formula & symmetry & system & functional & remark & result \\
\hline
cubic Pt$_3$Al (100) & - & top layer 2 Pt, then PtAl & r2SCAN meta-GGA & - & E$_{vac}$ − E$_F$ 5.28 eV \\
NaCuZrS3 & Cmcm & Zr vacancy & r2SCAN with HSE06 band edges & - & N$_{unpaired}$ (q = 0) 0.00; N$_{unpaired}$ (q = -2) 0.00; N$_{unpaired}$ (q = -3) 1; N$_{unpaired}$ (q = -4) 0.00 \\
Mg$_2$Pt$_3$O$_8$ & C2/m & interstitial Mg, in equilibrium with the competing phases the host would decompose into & r2SCAN with HSE06 band edges & further charges may be stable & formation energy with the Fermi level at midgap 3.82 eV \\
Sc$_3$Se$_4$ (201) & C2/m & top layer Se, then Sc & r2SCAN meta-GGA & - & isotropic surface stress f (tensile positive) 1.2 N/m \\